First-principles data

Sn4Pb (space group P-3m1) by DFT-PBEsol → min. optical phonon freq. at Γ (imag. as negative) 18.16 cm^-1
tetragonal TaMoCo<sub>5</sub>Ru (space group P4/mmm) by MACE-MPA-0 (machine-learned potential) → min. optical phonon freq. at Γ (imag. as negative) 115.8 cm^-1
tetragonal CsAu<sub>2</sub>P (space group I4<sub>1</sub>/amd) by MACE-MPA-0 (machine-learned potential) → min. optical phonon freq. at Γ (imag. as negative) -28.45 cm^-1
orthorhombic CO<sub>2</sub> (space group Pbcn), at 4 GPa by r2SCAN+D3(BJ) → min. optical phonon freq. at Γ (imag. as negative) -41.11 cm^-1
rhombohedral CoIn<sub>2</sub>TiO<sub>6</sub> (space group R3) by CHGNet 0.3.0 (machine-learned potential) → min. optical phonon freq. at Γ (imag. as negative) 88.78 cm^-1
V2NbCo3 (space group P4/mmm) by DFT-PBEsol → min. optical phonon freq. at Γ (imag. as negative) 112.4 cm^-1
tetragonal Nb<sub>8</sub>Re (space group I4/mmm) by DFT-PBEsol → min. optical phonon freq. at Γ (imag. as negative) 107.0 cm^-1
C2N2Te4 (space group P21/c) by PET-MAD-S 1.6+D3(BJ) (machine-learned potential) → min. optical phonon freq. at Γ (imag. as negative) 15.17 cm^-1
monoclinic FeCo<sub>2</sub>Te<sub>4</sub> (space group C2/m) by PET-OMat-S (machine-learned potential) → min. optical phonon freq. at Γ (imag. as negative) 77.92 cm^-1
L10 NiPd (space group P4/mmm) by EAM (force field) → min. optical phonon freq. at Γ (imag. as negative) 167.2 cm^-1
hexagonal V<sub>2</sub>CS (space group P6<sub>3</sub>/mmc) by hybrid DFT (HSE06) → min. optical phonon freq. at Γ (imag. as negative) 122.0 cm^-1
trigonal AuIn<sub>2</sub>SnBi (space group P3m1) by PET-OMat-S (machine-learned potential) → min. optical phonon freq. at Γ (imag. as negative) 46.59 cm^-1
ZrP2O6Cl2 (space group P-3m1) by SevenNet-0+D3(BJ) (machine-learned potential) → min. optical phonon freq. at Γ (imag. as negative) 75.39 cm^-1
tetragonal Hf<sub>2</sub>TaGe<sub>2</sub> (space group P4/mbm) by PET-OMat-S (machine-learned potential) → min. optical phonon freq. at Γ (imag. as negative) 75.66 cm^-1
tetragonal Mg<sub>2</sub>AuAlTe<sub>4</sub> (space group I-42m) by vdW-DF-cx → min. optical phonon freq. at Γ (imag. as negative) 20.03 cm^-1
cubic AuBiF<sub>6</sub> (space group Fm-3m) by SevenNet-l3i5 (machine-learned potential) → min. optical phonon freq. at Γ (imag. as negative) -39.48 cm^-1